Calculated properties

Formula	Symmetry	Case	Theory	Remark	Result
RhPt$_2$CuAl$_8$	P422	Ni-for-Pt substitution (next to 8 Al and 2 Cu), 1 out of 4	DFT (PBEsol)	-	density of states within about 0.4 eV of the Fermi level 0.429 states/eV per atom
ScRh2Si2	I4/mmm	-	SCAN	-	density of states within about 0.4 eV of the Fermi level 0.388 states/eV per atom
Ta2CSi	P63/mmc	neutral Ta interstitial, 32-atom cell	r2SCAN meta-GGA	-	density of states within about 0.4 eV of the Fermi level 0.324 states/eV per atom
Pd$_5$AuAl$_6$	P2/m	-	HSE06 hybrid DFT	-	density of states within about 0.4 eV of the Fermi level 0.220 states/eV per atom
HfZr$_3$CN$_3$	P4mm	-	r2SCAN+SOC	-	density of states within about 0.4 eV of the Fermi level 0.284 states/eV per atom
ScHf$_3$N$_2$	P$\bar{3}$m1	neutral Sc-on-Hf antisite, supercell size: 36 atoms	r2SCAN+D3(BJ)	-	density of states within about 0.4 eV of the Fermi level 0.648 states/eV per atom
Hf$_4$Zr$_3$C$_2$N$_5$	I4mm	P-for-N substitution (site 5 of 5), dopant: P, 20%	BEEF-vdW	-	density of states within about 0.4 eV of the Fermi level 0.295 states/eV per atom
TaWSi4	C2/m	Ge substituting for Si (next to 5 Si, 4 Ta and 1 W), 1 in 24	DFT (PBEsol)	-	density of states within about 0.4 eV of the Fermi level 0.249 states/eV per atom
UReB4	Cmmm	Hf substituting for U, 1 in 4	r2SCAN+SOC	-	density of states within about 0.4 eV of the Fermi level 0.503 states/eV per atom
URhSn	P$\bar{6}$2m	neutral Rh vacancy (next to 3 Sn and 6 U), supercell size: 27 atoms	r2SCAN meta-GGA	-	density of states within about 0.4 eV of the Fermi level 0.915 states/eV per atom; spin polarisation near the Fermi level 62.31 %; net spin moment of the cell 21.24 μB; largest spin moment on one atom 2.429 μB
HfZrTaSi$_6$	P2	neutral Hf vacancy, supercell size: 36 atoms	DFT-LDA	-	density of states within about 0.4 eV of the Fermi level 0.346 states/eV per atom
Hf4CN3	P4/mmm	neutral N vacancy (site 1 of 2), 32-atom cell	r2SCAN meta-GGA	-	density of states within about 0.4 eV of the Fermi level 0.293 states/eV per atom
Ti5In11	P4mm	Ge substituting for In (site 6 of 7), 1 in 22	r2SCAN meta-GGA	-	density of states within about 0.4 eV of the Fermi level 0.502 states/eV per atom
C14 Laves phase ScTc2	P63/mmc	-	r2SCAN meta-GGA	-	density of states within about 0.4 eV of the Fermi level 0.860 states/eV per atom
La2Cu3Ga4Ge	P-4m2	-	r2SCAN+SOC	-	density of states within about 0.4 eV of the Fermi level 0.377 states/eV per atom
TaNb2VN4	P-6m2	-	MS-PBEl	doubtful: the average over energy may be far from the value at the Fermi level itself, and can even change the other way	density of states within about 0.4 eV of the Fermi level 0.151 states/eV per atom
MgLa$_2$Au$_3$Ga$_4$	P$\bar{4}$m2	-	HISS	-	density of states within about 0.4 eV of the Fermi level 0.391 states/eV per atom
Hf$_4$SbAs$_2$P	P$\bar{6}$m2	Ag-for-Sb substitution, 1 out of 4	HSE06 hybrid DFT	-	density of states within about 0.4 eV of the Fermi level 0.279 states/eV per atom
PdAu$_{17}$In$_9$	I4mm	-	r2SCAN meta-GGA	-	density of states within about 0.4 eV of the Fermi level 0.312 states/eV per atom
NaBaNb2O6	Cmmm	-	HSE06 hybrid DFT	-	density of states within about 0.4 eV of the Fermi level 0.161 states/eV per atom
Ta8Au	C2/m	-	HISS	-	density of states within about 0.4 eV of the Fermi level 0.609 states/eV per atom
Ca$_2$AuCu	P4/mmm	neutral Ca vacancy, supercell size: 32 atoms	r2SCAN+SOC	-	density of states within about 0.4 eV of the Fermi level 0.586 states/eV per atom
CoNi6Ge4	P3m1	-	rev-vdW-DF2	-	density of states within about 0.4 eV of the Fermi level 0.562 states/eV per atom
AgCuAl$_6$	Fm$\bar{3}$m	neutral Al vacancy, supercell size: 32 atoms	DFT (PBEsol)	-	density of states within about 0.4 eV of the Fermi level 0.356 states/eV per atom